Calculated properties

| crystal | case | functional | remark | reaction barrier from the adsorbed state [eV] |
|---|---|---|---|---|
| TiN(100) (clean surface) | reaction [C6H6N]* + Mo(MeCp)(CO)2(NO) → [C6H6N]Mo(MeCp)(CO)(NO)* + CO (Mo(MeCp)(CO)2(NO) = dicarbonyl(methylcyclopentadienyl)(nitrosyl)molybdenum) at a full inhibitor layer of aniline (bound by aniline → C6H6N* + ½ H2; 4.5 per nm²), less one molecule per cell,, 1.78 nm² of surface per supercell | rev-vdW-DF2//r2SCAN+rVV10 | not checked against measurements; from a constrained structure, not a true saddle; its electronic state is in doubt | 1.84 |
| hydroxyl-covered (-111) face of monoclinic-phase HfO2 with 2.3 singly coordinated and 2.3 bridging OH species per nm² | reaction MoF6 → MoF5* + F*, 1.31 nm² of surface per supercell | r2SCAN+rVV10 | this method missed its lab check on barriers; a higher saddle may lie on the way; an unconfirmed saddle; includes a rearrangement of the surface; other bonds change too; the adsorbed and transition states count from slightly different forms of the surface; the adsorbed molecule has a nearly broken bond | 0.99 |